First-principles data

Crystal; Space group; System; Theory; Calculated band-gap energy [eV]
Sc2NbVO7; Cm; -; PBEsol+DMFT; 1.56
Mg2CdZnSe2S2; C2; -; hybrid DFT (HSE06); 3.01
TiAgZn; P6̄m2, #187; with the lattice vectors of HfAgZn; PBEsol+DMFT; 0.00
Sr₂ZnTe₂F₂; P4̄m2, #115; +3.6% equibiaxial strain in (100), other strain components zero; DD-RSH-CAM; 2.71